Computed values

With PBEsol, we obtain for LiMnBi (P4/nmm) (with the lattice vectors of LiMnSb) a nearest-neighbor distance averaged over all atoms of 2.725 Å and a mean Bi-site bond distance (CN = 8) of 2.729 Å.

Calculations on scheelite SrWO4 (shear strain of +1.5% between the [001] and [100] directions) with r²SCAN yield a nearest-neighbor distance averaged over all atoms of 1.924 Å, a shortest bond length from Sr to its first coordination sphere of 2.563 Å and a d_max from Sr to its first coordination shell of 2.632 Å.

With r²SCAN, we obtain for CoCuAl2 (I4/mmm) (+2% [110] uniaxial strain, lateral dimensions fixed) a nearest-neighbor distance averaged over all atoms of 2.479 Å, a shortest bond length from Al to its first coordination sphere of 2.468 Å and a d_max from Al to its first coordination shell of 2.952 Å.

Calculations on LaScO2Se (Cmcm) (+3.6% [100] uniaxial strain, lateral dimensions fixed) with HSE06 yield a nearest-neighbor distance averaged over all atoms of 2.362 Å, a shortest bond length from La to its first coordination sphere of 2.427 Å and a d_max from La to its first coordination shell of 2.427 Å.

With HSE06, we obtain for K2CdSnI6 (R3) (+2% biaxial strain in the (0001) plane, other dimensions held) a nearest-neighbor distance averaged over all atoms of 3.111 Å, a shortest bond length from Cd to its first coordination sphere of 2.900 Å and a d_max from Cd to its first coordination shell of 3.273 Å.

Calculations on 1T-HfTe2 (P-3m1) with r2SCAN+D3(BJ) yield a nearest-neighbor distance averaged over all atoms of 2.878 Å, a cell parameter a of 3.968 Å, a unit-cell edge length c of 6.755 Å and a mean Te-site bond distance (CN = 3) of 2.878 Å. As measured, it has a = 3.95, c = 6.66 Å (hexagonal).

With r²SCAN, we obtain for Pd5Li (Cmmm) (with the lattice vectors of Pd5Cu) a nearest-neighbor distance averaged over all atoms of 2.708 Å and a mean Li-site bond distance (CN = 12) of 2.718 Å.

With PBEsol, we obtain for LaIrH6 (R-3m) (with the lattice vectors of LaCrH6) a nearest-neighbor distance averaged over all atoms of 1.773 Å and a mean Ir-site bond distance (CN = 6) of 1.663 Å.

With r²SCAN, we obtain for ScGaNb2O8 (P-1) (under biaxial strain of +4.5% in the (010) plane, other dimensions fixed) a nearest-neighbor distance averaged over all atoms of 1.975 Å, a shortest bond length from Ga to its first coordination sphere of 2.025 Å and a d_max from Ga to its first coordination shell of 2.166 Å.

With r²SCAN, we obtain for TiCr5Ga2 (P-4m2) (+3% uniaxial strain along [100], other dimensions held) (remark: doubtful) a nearest-neighbor distance averaged over all atoms of 2.312 Å.

Calculations on CuV2Se6 (C2/m) (with the lattice vectors of CuNb2Se6) with r2SCAN+rVV10 yield a nearest-neighbor distance averaged over all atoms of 2.456 Å and a mean V-site bond distance (CN = 7) of 2.562 Å.

With r2SCAN+rVV10, we obtain for HfZrPtS6 (Cm) (with the lattice vectors of HfZrPtSe6) a nearest-neighbor distance averaged over all atoms of 2.490 Å and a mean S-site bond distance (CN = 3) of 2.533 Å.

Calculations on PdAu2In2 (P-3m1) (with the lattice vectors of CoAu2In2) with r²SCAN yield a nearest-neighbor distance averaged over all atoms of 2.730 Å and a mean Pd-site bond distance (CN = 6) of 2.808 Å.

With r²SCAN, we obtain for NiCu9 (Cm) (-3% [001] uniaxial strain, lateral dimensions fixed) a nearest-neighbor distance averaged over all atoms of 2.466 Å, a shortest bond length from Cu to its first coordination sphere of 2.458 Å and a d_max from Cu to its first coordination shell of 2.571 Å.

Calculations on Cu3ZnAl2 (Imma) (under biaxial strain of -3.6% in the (001) plane, other dimensions fixed) with r²SCAN yield a nearest-neighbor distance averaged over all atoms of 2.450 Å, a shortest bond length from Zn to its first coordination sphere of 2.467 Å and a d_max from Zn to its first coordination shell of 2.532 Å.

With r2SCAN+D3(BJ), we obtain for C11H15CuCl2N2O2 (P1) (on the lattice of C11H15AuCl2N2O2) a nearest-neighbor distance averaged over all atoms of 1.203 Å and a mean Cu-site bond distance (CN = 4) of 2.045 Å.